CsHfF$_5$ (Cmm2, orthorhombic) by r²SCAN => volumetric mass density 5.65 g/cm³, formation energy ΔE$_{cp}$ relative to the most competing phases 71 meV atom⁻¹
Tb6MgO6Cl8 (P-4m2) by r²SCAN+rVV10 => ΔE$_f$ -3.33 eV/atom
defect chalcopyrite ZnIn$_2$Te$_4$ by r²SCAN => average volume per atom 34.4 Å^3/atom
Tl$_2$MgF$_4$ (I4/mmm, tetragonal) by r²SCAN+rVV10 => average volume per atom 15.9 Å^3/atom
Nd$_2$CoAlO$_6$ (R$\bar{3}$, rhombohedral) by r²SCAN+U => average volume per atom 10.7 Å^3/atom
Zr$_7$Ga (C2/c, monoclinic) by r²SCAN => average volume per atom 22.1 Å^3/atom
Rb3H2(OH) (P2/m) by r²SCAN+rVV10 => volumetric mass density 3.07 g/cm³, formation energy ΔE$_{cp}$ relative to the most competing phases 18 meV atom⁻¹, E$_{coh}$ 2.53 eV/atom
demicheleite-(Cl) (BiSCl) (Pnma, orthorhombic) by r²SCAN => electronic contribution to the dielectric constant from r2SCAN 6.71